Calculated properties

DFT-HSE06 run on crystalline Si(001) with a nitrided SiO2 overlayer, O atom (bonded to 2 Si at 1.63 to 1.64 Å with an angle of 152°; 1.6 Å from the defect's centre; 5.5 Å into the amorphous SiO2 from the interface) at a Si dangling bond (backed by three O) (charge 0; spin moment 1 μB; 5.9 Å into the amorphous SiO2 from the interface) in a stack (remark: one small model of the interface) finished: oxygen partial atomic charge (IAO scheme, ground state) = -0.90 e